Task: estimate the PBEsol+D3 result for ZnMg2STe2 (Imm2, #44).
Answer: formation energy -0.79 eV per atom